Computed values

Compound & Space group & Method & E$_{form}$ [eV atom⁻¹] \\
\hline
Cu2InScO4 & C2/m & GGA-PBEsol & -1.79 \\